Calculated properties

r2SCAN meta-GGA run on Ti6N in P-31m, C_i defect finished: Eb of one added C atom = 1.85 eV, ΔV_rel(C_i) = 5.7 Å³, C-induced change in net cell magnetic moment (one atom added) = 0.00 μB
r2SCAN meta-GGA run on ScPd15Cu4 in P4/mmm, C_i defect finished: Eb of one added C atom = -0.79 eV, ΔV_rel(C_i) = 10.3 Å³, C-induced change in net cell magnetic moment (one atom added) = 0.00 μB
r2SCAN meta-GGA run on Ag17In9 in Cm, interstitial C finished: Eb of one added C atom = -3.65 eV, ΔV_rel(C_i) = 11.5 Å³, C-induced change in net cell magnetic moment (one atom added) = 0.00 μB
r2SCAN meta-GGA run on Ta2Pd9Ag in P4/mmm, C_i defect finished: Eb of one added C atom = -2.02 eV, ΔV_rel(C_i) = 9.3 Å³, C-induced change in net cell magnetic moment (one atom added) = 0.00 μB
r2SCAN meta-GGA run on Fe7Pt6 in R-3m, C_i defect finished: Eb of one added C atom = -1.97 eV, ΔV_rel(C_i) = 10.1 Å³, C-induced change in net cell magnetic moment (one atom added) = -0.93 μB
r2SCAN+rVV10 run on VTe4 in P4/mcc, C_i defect finished: Eb of one added C atom = -2.92 eV, ΔV_rel(C_i) = 0.9 Å³, C-induced change in net cell magnetic moment (one atom added) = 1.03 μB
r2SCAN meta-GGA run on orthorhombic BeSiN2 in Pna21, C_i defect (remark: with the framework broken) finished: Eb of one added C atom = -6.72 eV
DFT (PBEsol) run on L12 Ni3Ge, C_i defect finished: Eb of one added C atom = -0.97 eV, ΔV_rel(C_i) = 8.7 Å³, C-induced change in net cell magnetic moment (one atom added) = 0.00 μB
r2SCAN meta-GGA run on Sc5TiN6 in C2/m, interstitial C finished: Eb of one added C atom = -4.23 eV, ΔV_rel(C_i) = 12.3 Å³, C-induced change in net cell magnetic moment (one atom added) = 0.00 μB
r2SCAN meta-GGA run on Fe7InN2 in Fm-3m, C_i defect finished: Eb of one added C atom = -2.09 eV, ΔV_rel(C_i) = 2.4 Å³, C-induced change in net cell magnetic moment (one atom added) = -2.74 μB
r2SCAN meta-GGA run on TaMoC in C2/m, C_i defect finished: Eb of one added C atom = -0.66 eV, ΔV_rel(C_i) = 4.7 Å³, C-induced change in net cell magnetic moment (one atom added) = 0.00 μB
r2SCAN meta-GGA run on miassite (Rh17S15), C_i defect finished: Eb of one added C atom = -2.39 eV, ΔV_rel(C_i) = 12.1 Å³, C-induced change in net cell magnetic moment (one atom added) = 0.00 μB